Simulation summary

DFT (r2SCAN) gives SrAl$_2$C$_2$ (P$\bar{3}$m1) a net moment of 0.00 μB/atom.

DFT (r2SCAN) predicts that BaHf$_{12}$Se$_8$ (P4/mmm) has a net moment of 0.00 μB/atom.

DFT (r2SCAN) predicts that Ru$_7$Nb$_3$O$_{20}$ (Cmmm) has a net moment of 0.00 μB/atom.

DFT (r2SCAN) gives Sc$_6$Zr$_2$N$_7$ (Fm$\bar{3}$m) a net moment of 0.00 μB/atom.